With r2SCAN meta-GGA, we obtain for interstitial hydrogen near the interface between amorphous HfO<sub>2</sub> and the underlying amorphous SiO<sub>2</sub> (0.4 Å inside a-SiO<sub>2</sub> from interface 2, coordinated by 1 O (q = +1) or 1 Si (q = -1)) (remark: one site in one model; a metastable level in HSE06; the H stays a proton, with its electrons on the stack's own atoms; the same calculation in HSE06 missed its lab check) a Fermi level above the amorphous HfO<sub>2</sub> VBM at which charge states +1 and 0 have equal formation energy of 4.24 eV.

With rev-vdW-DF2//r2SCAN+rVV10, we obtain for tricarbonyl(cycloheptatriene)molybdenum adsorbed on amorphous TiO2 with 4.1 OH per nm² (1.46 nm² cell) (remark: not checked against measurements; one patch of a glass that a learned potential made) an energy change on adsorption of the intact molecule (negative if bound) of -0.88 eV.

Calculations on gaseous La(SiH3)Cl2 (name: dichloro(silyl)lanthanum) with ωB97M-V//ωB97X-D3(BJ) yield an RMS radius of the vertically ionized orbital of 1.8 Å.

With DD-PBE0 on HSE06 geometries, we obtain for a substitutional Ta atom (Ta<sub>Si</sub>) in diamond cubic Si in Fd-3m (charge 0, spin 1/2, about D2d symmetry, nucleus: Si with 4 Si at 2.36 Å, 6.66 Å from the atom with the most spin, mean of 8 alike) a N↑ − N↓ in the atom's Voronoi cell of 0.000 electrons.